DFT results

When an O atom (in C2H7O3Si; bonded to H and O; accepting an H bond from O, donating an H bond to O) of the adsorbed product of the step O-SiHMe2* + O3 → O-SiMe2(OOOH)* (earlier: SiH2Me2 binds at O-H and loses H as H2) on α-cristobalite SiO2(101) with 4.9 single silanols per nm² (coverage 0.61 per nm²) is calculated with r2SCAN ΔSCF on r2SCAN+rVV10 geometries (remark: its lab check passed, but had no case like this; the product may have lower forms; less sure, as electrons probably drifted into a level that the hole pulls down), the core-level O 1s binding energy (from the vacuum level of the adsorbate-free surface, calibrated to one measured line) is 539.35 eV, the core-level O 1s binding-energy shift (relative to the substrate's own line) is 1.38 eV and the final-state (screening) part of the O 1s shift (relative to the substrate's own line) is -0.10 eV.
We ran r2SCAN ΔSCF on r2SCAN+rVV10 geometries on a surface O atom (bonded to 3 Hf, and to Si of the adsorbate; 1.4 Å below the adsorbate-free surface's top heavy atom) beside the adsorbed product of the step O-SiH2(NEt2)* + H2O → O-SiH2(OH)* + HNEt2 (earlier: SiH2(NEt2)2 binds at O-H and loses NEt2 as HNEt2) on hydroxylated monoclinic HfO2(-111), with 2.3 terminal OH and 2.3 bridging OH per nm² (coverage 0.76 per nm²) (remark: its lab check passed, but had no case like this; the product may have lower forms) and found that its core-level O 1s binding energy (from the vacuum level of the adsorbate-free surface, calibrated to one measured line) is 535.69 eV, its core-level O 1s binding-energy shift (relative to the substrate's own line) is 0.48 eV, its initial-state part of the O 1s shift (relative to the substrate's own line) is 0.02 eV and its final-state (screening) part of the O 1s shift (relative to the substrate's own line) is 0.46 eV.